Simulation summary

Ba2TiSnO6 (Fm-3m, #225), temperature: 600, doping: 21 by DFT (r2SCAN) -> N_v*K* at 600 K for an electron density of 10²¹ cm⁻³ 2.1, n-type PF_best/PF_worst at 600 K and the optimal doping for the best axis 1.0, complexity factor N_v*K* for p-type doping of 10²¹ carriers/cm³ at 600 K 4.2, ratio of the maximum p-type power factor along the best axis to the worst-axis power factor at the same carrier concentration and 600 K 1.0